{"compound": "Al2SmPrO6", "space_group": "R32", "system": "(02-21) face", "method": "r2SCAN meta-GGA", "surface formation energy [J/m^2]": 1.68}
{"compound": "NbS2I2", "space_group": "C2/m", "system": "(11-2) face", "method": "r²SCAN+D4", "surface formation energy [J/m^2]": 0.20}
{"compound": "Mg5FeSiO8", "space_group": "Immm", "system": "(110) surface", "method": "r2SCAN meta-GGA", "surface formation energy [J/m^2]": 0.97}
{"compound": "MoMgCa2O6", "space_group": "P21/c", "system": "(112) face", "method": "r2SCAN meta-GGA", "surface formation energy [J/m^2]": 1.18}
{"compound": "Li4Cr5F30", "space_group": "P-1", "system": "(001) surface", "method": "r²SCAN+U+rVV10", "surface formation energy [J/m^2]": 0.16}
{"compound": "ZnCdO2", "space_group": "I-42d", "system": "(103) face", "method": "r2SCAN meta-GGA", "surface formation energy [J/m^2]": 1.15}
{"compound": "Tl3CdCl5", "space_group": "C2/m", "system": "(20-1) surface", "method": "r²SCAN+rVV10", "remark": "perhaps lowered by a distortion", "surface formation energy [J/m^2]": 0.23}
{"compound": "Ti3SrO7", "space_group": "P21/m", "system": "(001) face", "method": "r2SCAN meta-GGA", "surface formation energy [J/m^2]": 1.04}
{"compound": "SrLi4O", "space_group": "P4/nmm", "system": "(110) face", "method": "r2SCAN meta-GGA", "surface formation energy [J/m^2]": 0.50}
{"compound": "Pt2Rh", "space_group": "Immm", "system": "(110) face", "method": "r²SCAN+rVV10", "surface formation energy [J/m^2]": 2.20}
{"compound": "Te7O6F30", "space_group": "P-1", "system": "(010) face", "method": "r²SCAN+rVV10", "surface formation energy [J/m^2]": 0.14}
{"compound": "ZrWGe4", "space_group": "P6422", "system": "(11-20) surface", "method": "r2SCAN meta-GGA", "surface formation energy [J/m^2]": 1.36}
{"compound": "diamond-cubic Ge", "system": "(100) face", "method": "r2SCAN meta-GGA", "surface formation energy [J/m^2]": 1.10, "measured": "Ge (Fd-3m): surface energy 1.06 J/m² ({111} implied)"}
{"compound": "Pd2Y3", "space_group": "P4/mbm", "system": "(001) face", "method": "r2SCAN meta-GGA", "surface formation energy [J/m^2]": 1.16}
{"compound": "RaBiO3", "space_group": "Pm-3m", "system": "(310) surface", "method": "r²SCAN+rVV10", "surface formation energy [J/m^2]": 0.86}
{"compound": "ZnErRbSe3", "space_group": "Cmcm", "system": "(010) face", "method": "r²SCAN+rVV10", "surface formation energy [J/m^2]": 0.39}